Calculations on FeVNb (Imma, #74) with r2SCAN with spin–orbit coupling yield a magnetic anisotropy constant of 1.47 MJ/m³, a magnetic anisotropy energy of 0.39 meV per magnetic atom, a magnetic anisotropy field of 8.9 T, a magnetic hardness parameter of 3.28, a bound on the energy product of 34 kJ/m³ and a spin magnetisation of 0.41 T.

With r²SCAN, we obtain for GaCo4Zr (F-43m, #216) a states at the Fermi level per eV per atom of its element (Zr 4d) of 0.83, a states at the Fermi level per eV per atom of its element (Co 3d) of 1.51, a states at the Fermi level per eV per atom of its element (Ga 4s) of 0.044 and a states at the Fermi level per eV per atom of its element (Ga 4p) of 0.88.